DFT results

compound, symmetry, system, theory, specific surface energy [J/m2]
Cd₂ZnSeTe₂, Cm, "(010) surface plane, 8.8 Å film", HSE06, 0.25